Compound	Symmetry	Case	Theory	Remark	Result	expt.
InCuSe₂	P3m1	-	r²SCAN	-	formation energy per atom -0.49 eV/atom	InCuSe2 (I-42d): formation enthalpy = -200 kJ/mol
BiAuNaCs	Ama2	-	GAM	doubtful: the gap is so narrow that the bands may be inverted	CBM effective mass 0.18 m_0	-
ScZn₂LiSe₄	I4̄2m	keeping the LiZn₂GaSe₄ lattice	HISS	-	computed bandgap 3.74 eV	-
Mo2Al	P-3m1	-	GGA-PBEsol	without LO-TO splitting	maximum zone-center phonon frequency (no LO-TO splitting) 308 cm⁻¹	-
AuCs₂H₅	I4mm	-	GGA-PBEsol	-	formation energy per atom -0.21 eV/atom	-
Mo4Cu	I4/m	-	PET-OMat-S (machine-learned potential)	-	softest optical mode frequency at q = 0 (negative if unstable) 135.9 cm⁻¹	-
ZnCuAuHf	F4̄3m	-	LDA	-	DOS near EF (about ±0.2 eV) 0.330 states/eV per atom; mean magnitude of the group velocity on the Fermi surface 6.060 10⁵ m/s	-
CdHe2TiF6	Fm-3m	-	HSE06	-	computed minimum direct band gap 7.056 eV	-
HfCo2Au	P4/mmm	-	LDA	-	computed bandgap 0.00 eV	-
ScMoN3	Ama2	-	MACE-MPA-0 (machine-learned potential)	without LO-TO splitting	maximum zone-center phonon frequency (no LO-TO splitting) 807 cm⁻¹	-
ZrMgNa₂Se₄	P2/m	(010) plane strained biaxially by +1%	r²SCAN	without LO-TO splitting	maximum zone-center phonon frequency (no LO-TO splitting) 272 cm⁻¹	-
RuPdSrGe₂	I4̄m2	-	GGA-PBEsol	-	elastic stiffness coefficient c33 119.8 GPa; elastic stiffness coefficient c44 62.75 GPa; unscreened plasma energy averaged over polarisation directions 3.834 eV; in-plane Drude plasma frequency 3.470 eV; ωp ∥ c 4.473 eV; orientationally averaged ρλ figure of merit 19.57 10⁻¹⁶ Ω m²	-
TiMnRhGe	F-43m	-0.8% biaxial strain in the (001) plane	GGA-PBEsol	without LO-TO splitting	maximum zone-center phonon frequency (no LO-TO splitting) 270 cm⁻¹	-
PdPtCa₄	C2/m	-	PET-OMat-S (machine-learned potential)	-	softest optical mode frequency at q = 0 (negative if unstable) 17.85 cm⁻¹	-
RhNiMg2	P4/mmm	-	r²SCAN	-	softest optical mode frequency at q = 0 (negative if unstable) 97.37 cm⁻¹	-
BeTe	F-43m	-	WC	-	computed bandgap 1.90 eV	band gap = 2.8 eV (indirect)
Mo3WO12	P1	-	GGA-PBEsol	-	volume 13.5 Å³/atom	-
Cu₃CaGe	P4mm	-	PET-OMat-S (machine-learned potential)	-	elastic stiffness coefficient c44 36.36 GPa; Poisson's ratio (Hill) 0.326; speed of sound (longitudinal, polycrystalline) 4.429 km/s; S-wave velocity of the polycrystalline material 2.251 km/s; Debye temperature ΘD from the average sound velocity 290.4 K	-
In₂Pd	P4/mmm	-	AM05	-	bulk modulus B 79 GPa	-
Pd₂Ca₃	Immm	-	GGA-PBEsol	-	formation energy per atom -0.54 eV/atom	-
HgGeSe	P3m1	-	GGA-PBEsol	without LO-TO splitting	maximum zone-center phonon frequency (no LO-TO splitting) 177 cm⁻¹	-
AlAgGeSeS₃	P1	-	GGA-PBEsol	-	volume 22.1 Å³/atom	-
B2 AlNi	-	shear strain of +3% between the [110] and [001] directions	r²SCAN	-	softest optical mode frequency at q = 0 (negative if unstable) 289.3 cm⁻¹	-
SnSTe	C2/m	(100) plane strained biaxially by +0.8%	rVV10	-	softest optical mode frequency at q = 0 (negative if unstable) 50.82 cm⁻¹	-